With DFT (PBEsol), we obtain for Co3Ag2Cu in C2/m a ρ of 9.843 g/cc, an average distance from each atom to its closest neighbor of 2.493 Å, a lattice parameter a of 8.525 Å, a b lattice parameter of 2.640 Å, a cell length c of 7.445 Å and an angle β between the conventional lattice vectors a and c of 113.3 deg.
With DFT (r2SCAN), we obtain for GePbSi2C3Sn in Cm a ρ of 6.426 g/cc, an average distance from each atom to its closest neighbor of 2.064 Å, a lattice parameter a of 6.905 Å, a b lattice parameter of 7.209 Å, a cell length c of 6.126 Å and an angle β between the conventional lattice vectors a and c of 123.7 deg.
Calculations on ordered Fe3Ga1.5Al0.5V in Immm, #71 with DFT (PBEsol) yield a ρ of 8.222 g/cc, an average distance from each atom to its closest neighbor of 2.432 Å, a lattice parameter a of 4.004 Å, a b lattice parameter of 5.657 Å, a cell length c of 12.00 Å and an Al–neighbour distance averaged over the 8 closest atoms of 2.463 Å.
Calculations on AuSbS2 in Pnma, #62 with r2SCAN+D3(BJ) yield a ρ of 6.869 g/cc, an average distance from each atom to its closest neighbor of 2.425 Å, a lattice parameter a of 6.310 Å, a b lattice parameter of 3.826 Å, a cell length c of 15.34 Å and a mean Au-site bond distance (CN = 4) of 2.516 Å.